Calculated properties

With r2SCAN+rVV10, we obtain for Ba8CuN2 (space group C2/m, No. 12) a plasma energy ħω_p of 1.31 eV, an rms band velocity at the Fermi level of 2.37 ×10⁵ m/s, a ρ_0λ product of 74.2 ×10⁻¹⁶ Ω m², an ω_p,min of 1.15 eV, an ω_p,max of 1.59 eV and a best-axis ρλ of 55.5 ×10⁻¹⁶ Ω m².
With r2SCAN+U, we obtain for Mg3Ti4(PO4)6 (space group P-1, No. 2) a m* of holes at 2° from the a-axis of 18 m_0.
With r2SCAN+U, we obtain for NiVAsO6 (space group P-31c, No. 163) an energy above the convex hull of 76 meV atom⁻¹ and a crystallographic density D_x of 5.25 g/cm³.
Calculations on La2Ni3RhGe4 (space group P-4m2) with r2SCAN meta-GGA yield a net spin moment of 0.06 μB per atom.
Calculations on Au5Zn6 (space group Immm, No. 71) with r2SCAN meta-GGA yield a ⟨q_Bader⟩(Au) of -0.68 e and a ⟨q_Bader⟩(Zn) of 0.56 e.
With r2SCAN+rVV10 shifted to the HSE06 gap, we obtain for CdIn2Cl4 (space group Pbam, No. 55) a computed optical absorption onset relative to E_g of 0.34 eV, a direct absorption onset at α = 10 μm⁻¹ of 3.80 eV, an α_dir(589 nm) of 0.00 per μm and a limiting efficiency of a 0.5-micrometre-thick solar cell based on the direct absorption spectrum of 10.3 %.
Calculations on Ca3V2Si4O14 (space group C2/c, No. 15) with r2SCAN+U yield an energy above the convex hull of 44 meV atom⁻¹ and a crystallographic density D_x of 3.43 g/cm³.
Calculations on Cs3GeCl7 (space group P4/mbm, No. 127) with r2SCAN+rVV10 shifted to the HSE06 gap yield a refractive index perpendicular to the c axis at 589 nm of 1.76 and an index of refraction along c at a wavelength of 589 nm of 1.75.
With r2SCAN meta-GGA, we obtain for Nb3Al2N (space group P4132) an imaginary part of the interband dielectric function at 0.5 eV of 99, an imaginary part of the interband dielectric function at 0.75 eV of 50, an imaginary part of the interband dielectric function at 1 eV of 41, an imaginary part of the interband dielectric function at 1.25 eV of 30, an imaginary part of the interband dielectric function at 1.5 eV of 26 and an imaginary part of the interband dielectric function at 2 eV of 24.
With r2SCAN meta-GGA, we obtain for Pt3Ga2Sb (space group Cmcm, No. 63) a Pt-5d N(E_F) per eV per Pt atom of 0.25, a Ga-4s N(E_F) per eV per Ga atom of 0.071, a Ga-4p N(E_F) per eV per Ga atom of 0.35, a Sb-5s N(E_F) per eV per Sb atom of 0.084 and a Sb-5p N(E_F) per eV per Sb atom of 0.47.
With r2SCAN meta-GGA, we obtain for Ni3Ir (space group Cmmm, No. 65) a Ni-3d N(E_F) per eV per Ni atom of 0.92 and an Ir-5d N(E_F) per eV per Ir atom of 0.98.
Calculations on Cs2Hg2F7 (space group P-1, No. 2) with r2SCAN meta-GGA yield a saturation magnetic polarisation J_s of 0.051 T.
With r2SCAN meta-GGA, we obtain for Pt7BiSb2 (space group I4/mmm, No. 139) a n(Pt 5d) per atom summed over filled states of 9.1, a band center ε_5d − E_F of occupied Pt states of -3.40 eV, a n(Bi 6s) per atom summed over filled states of 1.8, a band center ε_6s − E_F of occupied Bi states of -11.29 eV, a n(Bi 6p) per atom summed over filled states of 3.0 and a band center ε_6p − E_F of occupied Bi states of -5.23 eV.
Calculations on Dy3NiSi2 (space group Pnma, No. 62) with r2SCAN meta-GGA yield a total mag. moment w/o 4f contribution of 0.87 μB per formula unit, a magnetization μ₀M without 4f moments of 0.078 T and a percent spin polarization at the Fermi level excluding 4f moments of 11.
With r2SCAN+rVV10, we obtain for LiClF (space group P-1, No. 2) an E_f of -2.10 eV per atom.
With r2SCAN meta-GGA, we obtain for Be3(PO4)2·2H2O (space group C2/c, No. 15) a ⟨q_Bader⟩(Be) of 1.77 e, a ⟨q_Bader⟩(H) of 0.65 e, a ⟨q_Bader⟩(P) of 3.91 e and a ⟨q_Bader⟩(O) of -1.57 e.
With r2SCAN meta-GGA, we obtain for BeB2C2 (space group Pmmn) a bulk elastic modulus of 202 GPa.
Calculations on Rh3ZnGa2 (space group P4/mmm, No. 123) with r2SCAN meta-GGA (remark: metallic, and in good metals electrons carry most of the heat) yield a B/G of 2.22, a compressional wave velocity of 5.61 km/s, a S-wave velocity V_S of 2.97 km/s, a Debye velocity of 3.32 km/s, a T_D of 416 K and a κ_min of 1.1 W/m-K.
Calculations on La5Al2 (space group Ibam) with r2SCAN meta-GGA yield a modulus of elasticity in shear of 13.5 GPa, a tensile modulus of 36.3 GPa, a Poisson's ratio of 0.34, a crystallographic density D_x of 5.64 g/cm³, a bulk modulus B of 38.6 GPa and a universal anisotropic index of 1.1.
Calculations on SrReN3 (space group C2/c, No. 15) with r2SCAN shifted to the HSE06 gap yield a n_∞ of 2.46, an ε_∞ of 6.03, a refractive index n (λ = 589 nm) of 2.65, a long-wavelength birefringence of 0.153, a Δn at 589 nm of 0.234 and an Abbe number of 8.3.
With HSE06 hybrid DFT, we obtain for BaCuNpSe3 (space group P2_1/m, No. 11) a computed bandgap of 0.99 eV.
With r2SCAN meta-GGA, we obtain for CsNa4Cu3F12 (space group Im-3, No. 204) a Cu-3d N(E_F) per eV per Cu atom of 2.32 and a F-2p N(E_F) per eV per F atom of 0.65.
Calculations on NaTi2SbO6 (space group P4mm) with r2SCAN meta-GGA yield a Ti NQCC (absolute value) of 7.72 MHz, a highest-frequency Ti NQR line of 1.57 MHz, a Sb-site V_zz of -22.1 ×10²¹ V/m², a Sb-site field-gradient asymmetry parameter of 0.00, a Sb NQCC (absolute value) of 290 MHz and a highest-frequency Sb NQR line of 87.0 MHz.
With r2SCAN meta-GGA, we obtain for YMg5Pd2 (space group Immm, No. 71) an elastic modulus c44 of 17.4 GPa, an elastic modulus c55 of 36.1 GPa and an elastic modulus c66 of 41.4 GPa.
Calculations on Hf2Mn17 (space group P1) with r2SCAN meta-GGA yield a net spin moment of 0.00 μB per atom.
Calculations on Li2Co(PO4)F (space group Pnma) with HSE06 hybrid DFT yield a computed bandgap of 4.86 eV.
Calculations on Ag4SeF2 (space group Fdd2, No. 43) with HSE06 hybrid DFT yield a computed bandgap of 0.46 eV.
Calculations on TlCeW2O8 (space group C2/c, No. 15) with r2SCAN+U yield a mean atoms-in-molecules (AIM) basin volume for Tl of 26.9 Å3, a mean atoms-in-molecules (AIM) basin volume for Ce of 17.2 Å3, a mean atoms-in-molecules (AIM) basin volume for W of 9.1 Å3 and a mean atoms-in-molecules (AIM) basin volume for O of 13.5 Å3.
Calculations on Lu2Ge2O7 (space group P-1, No. 2) with r2SCAN meta-GGA yield an electron effective mass in a direction tilted 8 degrees from the perpendicular to the ab plane of 0.38 m_0, an effective mass m_n* for electrons 23° away from [1−10] of 0.40 m_0 and an effective mass m_n* for electrons 21° away from [110] of 0.43 m_0.
With r2SCAN meta-GGA, we obtain for Sr2Rh4AuSn3 (space group P-4m2, No. 115) a (ρλ)_max (worst transport axis) of 38.7 ×10⁻¹⁶ Ω m².
With r2SCAN meta-GGA, we obtain for Ti4Mn3Pt (space group Pmmm, No. 47) an imaginary part of the interband dielectric function at 0.5 eV of 54, an imaginary part of the interband dielectric function at 0.75 eV of 40, an imaginary part of the interband dielectric function at 1 eV of 33, an imaginary part of the interband dielectric function at 1.25 eV of 35, an imaginary part of the interband dielectric function at 1.5 eV of 33 and an imaginary part of the interband dielectric function at 2 eV of 24.
With r2SCAN meta-GGA, we obtain for Cs2C2O4 (space group P2_1/c, No. 14) an elastic modulus c44 of 8.4 GPa, an elastic modulus c55 of 9.0 GPa, an elastic modulus c66 of 10.0 GPa, an elastic modulus c15 of -1.4 GPa, an elastic modulus c25 of -1.2 GPa and an elastic modulus c35 of 2.2 GPa.